Relaxed structures from a DFT study of an ordered alloy with Co on 1 of 8 Ti sites in TiN (Fm-3m); neutral Ti7CoN8 cell of symmetry Fm-3m, in tension along [100]

They can include metastable forms, forms that only their symmetry keeps from distorting, and reference structures, such as a clean host or a free molecule. Many lattices were held, and may come from another functional.

The crystal with its guest (Ti7CoN8, net moment 2.6 μB), relaxed in r2SCAN with the lattice free:
{"group": "Fm-3m", "cell": {"a": 8.452}, "sites": [["Co", "4a", 0, 0, 0], ["N", "8c", 0.25, 0.25, 0.25], ["N", "24e", 0, 0, 0.2554], ["Ti", "4b", 0, 0, 0.5], ["Ti", "24d", 0, 0.25, 0.25]]}

The crystal with its guest (Ti7CoN8, net moment 2.6 μB), relaxed in r2SCAN with its tensile strain held at 1% and its other strains free:
{"group": "I4/mmm", "cell": {"a": 5.964, "c": 8.536}, "sites": [["Co", "2a", 0, 0, 0], ["N", "4d", 0, 0.5, 0.25], ["N", "4e", 0, 0, 0.256], ["N", "8h", 0.2447, 0.2447, 0.5], ["Ti", "2b", 0, 0, 0.5], ["Ti", "4c", 0, 0.5, 0], ["Ti", "8f", 0.25, 0.25, 0.25]]}

The crystal with its guest (Ti7CoN8, net moment 2.5 μB), relaxed in r2SCAN with its tensile strain held at 2.5% and its other strains free:
{"group": "I4/mmm", "cell": {"a": 5.947, "c": 8.663}, "sites": [["Co", "2a", 0, 0, 0], ["N", "4d", 0, 0.5, 0.25], ["N", "4e", 0, 0, 0.257], ["N", "8h", 0.2449, 0.2449, 0.5], ["Ti", "2b", 0, 0, 0.5], ["Ti", "4c", 0, 0.5, 0], ["Ti", "8f", 0.25, 0.25, 0.25]]}

The crystal with its guest (Ti7CoN8, net moment 2.5 μB), relaxed in r2SCAN with its tensile strain held at 5% and its other strains free:
{"group": "I4/mmm", "cell": {"a": 5.922, "c": 8.875}, "sites": [["Co", "2a", 0, 0, 0], ["N", "4d", 0, 0.5, 0.25], ["N", "4e", 0, 0, 0.2586], ["N", "8h", 0.2452, 0.2452, 0.5], ["Ti", "2b", 0, 0, 0.5], ["Ti", "4c", 0, 0.5, 0], ["Ti", "8f", 0.25, 0.25, 0.25]]}

The crystal with its guest (Ti7CoN8, net moment 2.5 μB), relaxed in r2SCAN with its tensile strain held at 7.5% and its other strains free:
{"group": "I4/mmm", "cell": {"a": 5.9, "c": 9.086}, "sites": [["Co", "2a", 0, 0, 0], ["N", "4d", 0, 0.5, 0.25], ["N", "4e", 0, 0, 0.2603], ["N", "8h", 0.2454, 0.2454, 0.5], ["Ti", "2b", 0, 0, 0.5], ["Ti", "4c", 0, 0.5, 0], ["Ti", "8f", 0.25, 0.25, 0.25]]}

The crystal with its guest (Ti7CoN8, net moment 2.4 μB), relaxed in r2SCAN with its tensile strain held at 10% and its other strains free:
{"group": "I4/mmm", "cell": {"a": 5.88, "c": 9.297}, "sites": [["Co", "2a", 0, 0, 0], ["N", "4d", 0, 0.5, 0.25], ["N", "4e", 0, 0, 0.262], ["N", "8h", 0.2456, 0.2456, 0.5], ["Ti", "2b", 0, 0, 0.5], ["Ti", "4c", 0, 0.5, 0], ["Ti", "8f", 0.25, 0.25, 0.25]]}

The crystal with its guest (Ti7CoN8, net moment 2.3 μB), relaxed in r2SCAN with its tensile strain held at 12.5% and its other strains free:
{"group": "I4/mmm", "cell": {"a": 5.862, "c": 9.508}, "sites": [["Co", "2a", 0, 0, 0], ["N", "4d", 0, 0.5, 0.25], ["N", "4e", 0, 0, 0.2636], ["N", "8h", 0.2457, 0.2457, 0.5], ["Ti", "2b", 0, 0, 0.5], ["Ti", "4c", 0, 0.5, 0], ["Ti", "8f", 0.25, 0.25, 0.25]]}

The crystal with its guest (Ti7CoN8, net moment 1.9 μB), relaxed in r2SCAN with its tensile strain held at 17.5% and its other strains free:
{"group": "I4/mmm", "cell": {"a": 5.824, "c": 9.931}, "sites": [["Co", "2a", 0, 0, 0], ["N", "4d", 0, 0.5, 0.25], ["N", "4e", 0, 0, 0.2668], ["N", "8h", 0.2457, 0.2457, 0.5], ["Ti", "2b", 0, 0, 0.5], ["Ti", "4c", 0, 0.5, 0], ["Ti", "8f", 0.25, 0.25, 0.25]]}

The crystal with its guest (Ti7CoN8, net moment 1.8 μB), relaxed in r2SCAN with its tensile strain held at 20% and its other strains free:
{"group": "I4/mmm", "cell": {"a": 5.805, "c": 10.142}, "sites": [["Co", "2a", 0, 0, 0], ["N", "4d", 0, 0.5, 0.25], ["N", "4e", 0, 0, 0.2684], ["N", "8h", 0.2459, 0.2459, 0.5], ["Ti", "2b", 0, 0, 0.5], ["Ti", "4c", 0, 0.5, 0], ["Ti", "8f", 0.25, 0.25, 0.25]]}

The crystal with its guest (Ti7CoN8, net moment 2.1 μB), relaxed in r2SCAN with its tensile strain held at 15% and its other strains free:
{"group": "I4/mmm", "cell": {"a": 5.842, "c": 9.72}, "sites": [["Co", "2a", 0, 0, 0], ["N", "4d", 0, 0.5, 0.25], ["N", "4e", 0, 0, 0.2651], ["N", "8h", 0.2457, 0.2457, 0.5], ["Ti", "2b", 0, 0, 0.5], ["Ti", "4c", 0, 0.5, 0], ["Ti", "8f", 0.25, 0.25, 0.25]]}

The crystal with its guest (Ti7CoN8, net moment 2.6 μB), relaxed in PBEsol with the lattice free:
{"group": "Fm-3m", "cell": {"a": 8.391}, "sites": [["Co", "4b", 0, 0, 0.5], ["N", "8c", 0.25, 0.25, 0.25], ["N", "24e", 0, 0, 0.2461], ["Ti", "4a", 0, 0, 0], ["Ti", "24d", 0, 0.25, 0.25]]}

The crystal with its guest (Ti7CoN8, net moment 2.6 μB), relaxed in PBEsol with its tensile strain held at 1% and its other strains free:
{"group": "I4/mmm", "cell": {"a": 5.922, "c": 8.475}, "sites": [["Co", "2a", 0, 0, 0], ["N", "4d", 0, 0.5, 0.25], ["N", "4e", 0, 0, 0.2545], ["N", "8h", 0.2463, 0.2463, 0.5], ["Ti", "2b", 0, 0, 0.5], ["Ti", "4c", 0, 0.5, 0], ["Ti", "8f", 0.25, 0.25, 0.25]]}

The crystal with its guest (Ti7CoN8, net moment 2.6 μB), relaxed in PBEsol with its tensile strain held at 2.5% and its other strains free:
{"group": "I4/mmm", "cell": {"a": 5.906, "c": 8.601}, "sites": [["Co", "2a", 0, 0, 0], ["N", "4d", 0, 0.5, 0.25], ["N", "4e", 0, 0, 0.2555], ["N", "8h", 0.2465, 0.2465, 0.5], ["Ti", "2b", 0, 0, 0.5], ["Ti", "4c", 0, 0.5, 0], ["Ti", "8f", 0.25, 0.25, 0.25]]}

The crystal with its guest (Ti7CoN8, net moment 2.5 μB), relaxed in PBEsol with its tensile strain held at 5% and its other strains free:
{"group": "I4/mmm", "cell": {"a": 5.883, "c": 8.811}, "sites": [["Co", "2a", 0, 0, 0], ["N", "4d", 0, 0.5, 0.25], ["N", "4e", 0, 0, 0.2571], ["N", "8h", 0.2468, 0.2468, 0.5], ["Ti", "2b", 0, 0, 0.5], ["Ti", "4c", 0, 0.5, 0], ["Ti", "8f", 0.25, 0.25, 0.25]]}

The crystal with its guest (Ti7CoN8, net moment 2.5 μB), relaxed in PBEsol with its tensile strain held at 7.5% and its other strains free:
{"group": "I4/mmm", "cell": {"a": 5.861, "c": 9.021}, "sites": [["Co", "2a", 0, 0, 0], ["N", "4d", 0, 0.5, 0.25], ["N", "4e", 0, 0, 0.259], ["N", "8h", 0.2472, 0.2472, 0.5], ["Ti", "2b", 0, 0, 0.5], ["Ti", "4c", 0, 0.5, 0], ["Ti", "8f", 0.25, 0.25, 0.25]]}

The crystal with its guest (Ti7CoN8, net moment 2.3 μB), relaxed in PBEsol with its tensile strain held at 10% and its other strains free:
{"group": "I4/mmm", "cell": {"a": 5.837, "c": 9.231}, "sites": [["Co", "2a", 0, 0, 0], ["N", "4d", 0, 0.5, 0.25], ["N", "4e", 0, 0, 0.2618], ["N", "8h", 0.2475, 0.2475, 0.5], ["Ti", "2b", 0, 0, 0.5], ["Ti", "4c", 0, 0.5, 0], ["Ti", "8f", 0.25, 0.25, 0.25]]}

The crystal with its guest (Ti7CoN8), relaxed in PBEsol with its tensile strain held at 15% and its other strains free:
{"group": "I4/mmm", "cell": {"a": 5.755, "c": 9.65}, "sites": [["Co", "2a", 0, 0, 0], ["N", "4d", 0, 0.5, 0.25], ["N", "4e", 0, 0, 0.2784], ["N", "8h", 0.2454, 0.2454, 0], ["Ti", "2b", 0, 0, 0.5], ["Ti", "4c", 0, 0.5, 0], ["Ti", "8f", 0.25, 0.25, 0.25]]}

The crystal with its guest (Ti7CoN8), relaxed in PBEsol with its tensile strain held at 13.75% and its other strains free:
{"group": "I4/mmm", "cell": {"a": 5.763, "c": 9.545}, "sites": [["Co", "2a", 0, 0, 0], ["N", "4d", 0, 0.5, 0.25], ["N", "4e", 0, 0, 0.2776], ["N", "8h", 0.2455, 0.2455, 0], ["Ti", "2b", 0, 0, 0.5], ["Ti", "4c", 0, 0.5, 0], ["Ti", "8f", 0.25, 0.25, 0.25]]}

The crystal with its guest (Ti7CoN8, net moment 1.6 μB), relaxed in PBEsol with its tensile strain held at 13.13% and its other strains free:
{"group": "I4/mmm", "cell": {"a": 5.803, "c": 9.493}, "sites": [["Co", "2a", 0, 0, 0], ["N", "4d", 0, 0.5, 0.25], ["N", "4e", 0, 0, 0.2688], ["N", "8h", 0.2488, 0.2488, 0.5], ["Ti", "2b", 0, 0, 0.5], ["Ti", "4c", 0, 0.5, 0], ["Ti", "8f", 0.25, 0.25, 0.25]]}

The crystal with its guest (Ti7CoN8, net moment 1.8 μB), relaxed in PBEsol with its tensile strain held at 12.5% and its other strains free:
{"group": "I4/mmm", "cell": {"a": 5.81, "c": 9.44}, "sites": [["Co", "2a", 0, 0, 0], ["N", "4d", 0, 0.5, 0.25], ["N", "4e", 0, 0, 0.2673], ["N", "8h", 0.2485, 0.2485, 0.5], ["Ti", "2b", 0, 0, 0.5], ["Ti", "4c", 0, 0.5, 0], ["Ti", "8f", 0.25, 0.25, 0.25]]}

The crystal with its guest (Ti7CoN8, net moment 2.1 μB), relaxed in PBEsol with its tensile strain held at 11.25% and its other strains free:
{"group": "I4/mmm", "cell": {"a": 5.825, "c": 9.336}, "sites": [["Co", "2a", 0, 0, 0], ["N", "4d", 0, 0.5, 0.25], ["N", "4e", 0, 0, 0.2641], ["N", "8h", 0.2478, 0.2478, 0.5], ["Ti", "2b", 0, 0, 0.5], ["Ti", "4c", 0, 0.5, 0], ["Ti", "8f", 0.25, 0.25, 0.25]]}

The crystal with its guest (Ti7CoN8, net moment 2.6 μB), relaxed in RPBE with the lattice free:
{"group": "Fm-3m", "cell": {"a": 8.536}, "sites": [["Co", "4b", 0, 0, 0.5], ["N", "8c", 0.25, 0.25, 0.25], ["N", "24e", 0, 0, 0.2449], ["Ti", "4a", 0, 0, 0], ["Ti", "24d", 0, 0.25, 0.25]]}

The crystal with its guest (Ti7CoN8, net moment 2.6 μB), relaxed in RPBE with its tensile strain held at 1% and its other strains free:
{"group": "I4/mmm", "cell": {"a": 6.023, "c": 8.621}, "sites": [["Co", "2a", 0, 0, 0], ["N", "4d", 0, 0.5, 0.25], ["N", "4e", 0, 0, 0.2557], ["N", "8h", 0.245, 0.245, 0.5], ["Ti", "2b", 0, 0, 0.5], ["Ti", "4c", 0, 0.5, 0], ["Ti", "8f", 0.25, 0.25, 0.25]]}

The crystal with its guest (Ti7CoN8, net moment 2.6 μB), relaxed in RPBE with its tensile strain held at 2.5% and its other strains free:
{"group": "I4/mmm", "cell": {"a": 6.005, "c": 8.749}, "sites": [["Co", "2a", 0, 0, 0], ["N", "4d", 0, 0.5, 0.25], ["N", "4e", 0, 0, 0.2567], ["N", "8h", 0.2452, 0.2452, 0.5], ["Ti", "2b", 0, 0, 0.5], ["Ti", "4c", 0, 0.5, 0], ["Ti", "8f", 0.25, 0.25, 0.25]]}

The crystal with its guest (Ti7CoN8, net moment 2.5 μB), relaxed in RPBE with its tensile strain held at 5% and its other strains free:
{"group": "I4/mmm", "cell": {"a": 5.979, "c": 8.963}, "sites": [["Co", "2a", 0, 0, 0], ["N", "4d", 0, 0.5, 0.25], ["N", "4e", 0, 0, 0.2584], ["N", "8h", 0.2455, 0.2455, 0.5], ["Ti", "2b", 0, 0, 0.5], ["Ti", "4c", 0, 0.5, 0], ["Ti", "8f", 0.25, 0.25, 0.25]]}

The crystal with its guest (Ti7CoN8, net moment 2.5 μB), relaxed in RPBE with its tensile strain held at 7.5% and its other strains free:
{"group": "I4/mmm", "cell": {"a": 5.956, "c": 9.176}, "sites": [["Co", "2a", 0, 0, 0], ["N", "4d", 0, 0.5, 0.25], ["N", "4e", 0, 0, 0.2601], ["N", "8h", 0.2458, 0.2458, 0.5], ["Ti", "2b", 0, 0, 0.5], ["Ti", "4c", 0, 0.5, 0], ["Ti", "8f", 0.25, 0.25, 0.25]]}

The crystal with its guest (Ti7CoN8, net moment 2.4 μB), relaxed in RPBE with its tensile strain held at 10% and its other strains free:
{"group": "I4/mmm", "cell": {"a": 5.933, "c": 9.39}, "sites": [["Co", "2a", 0, 0, 0], ["N", "4d", 0, 0.5, 0.25], ["N", "4e", 0, 0, 0.2619], ["N", "8h", 0.246, 0.246, 0.5], ["Ti", "2b", 0, 0, 0.5], ["Ti", "4c", 0, 0.5, 0], ["Ti", "8f", 0.25, 0.25, 0.25]]}

The crystal with its guest (Ti7CoN8, net moment 2.1 μB), relaxed in RPBE with its tensile strain held at 12.5% and its other strains free:
{"group": "I4/mmm", "cell": {"a": 5.912, "c": 9.603}, "sites": [["Co", "2a", 0, 0, 0], ["N", "4d", 0, 0.5, 0.25], ["N", "4e", 0, 0, 0.264], ["N", "8h", 0.2462, 0.2462, 0.5], ["Ti", "2b", 0, 0, 0.5], ["Ti", "4c", 0, 0.5, 0], ["Ti", "8f", 0.25, 0.25, 0.25]]}

The crystal with its guest (Ti7CoN8, net moment 1.4 μB), relaxed in RPBE with its tensile strain held at 17.5% and its other strains free:
{"group": "I4/mmm", "cell": {"a": 5.863, "c": 10.03}, "sites": [["Co", "2a", 0, 0, 0], ["N", "4d", 0, 0.5, 0.25], ["N", "4e", 0, 0, 0.2706], ["N", "8h", 0.2473, 0.2473, 0.5], ["Ti", "2b", 0, 0, 0.5], ["Ti", "4c", 0, 0.5, 0], ["Ti", "8f", 0.25, 0.25, 0.25]]}

The crystal with its guest (Ti7CoN8, net moment 1.8 μB), relaxed in RPBE with its tensile strain held at 15% and its other strains free:
{"group": "I4/mmm", "cell": {"a": 5.888, "c": 9.816}, "sites": [["Co", "2a", 0, 0, 0], ["N", "4d", 0, 0.5, 0.25], ["N", "4e", 0, 0, 0.2672], ["N", "8h", 0.2465, 0.2465, 0.5], ["Ti", "2b", 0, 0, 0.5], ["Ti", "4c", 0, 0.5, 0], ["Ti", "8f", 0.25, 0.25, 0.25]]}
